First-principles data

compound & space group & case & theory & mean distance to the nearest neighbour [Å] & shortest distance from O to its first shell of neighbours [Å] & longest distance from O to its first shell of neighbours [Å] \\
\hline
cassiterite (tin dioxide) & - & +1.5% [001]/[110] shear strain & r²SCAN & 2.061 & 2.061 & 2.078 \\
strontium zinc oxide Sr$_2$ZnO$_3$ & Pnma & +2% (100) biaxial strain, out-of-plane dimension fixed & r²SCAN & 2.177 & 1.963 & 2.042 \\